First-principles data

1. amorphous indium-gallium oxide (1:2 In:Ga), O atom (neighbours Ga at 1.82 Å (which has 4 O), Ga at 1.84 Å (4 O); 3.78 Å from the defect) at an O vacancy (charge 0; the missing O was bonded to 2 In and 1 Ga; nearest metals In at 1.6 Å, Ga at 1.8 Å, In at 2.7 Å, Ga at 3.0 Å and Ga at 3.3 Å): r2SCAN with half a core hole (remark: such values missed their lab check; a learned potential made the glass) shift in the O K-edge absorption threshold with respect to the same atom without the defect -0.24 eV, O K-edge XAS centroid shift vs. the same atom in the defect-free structure -0.15 eV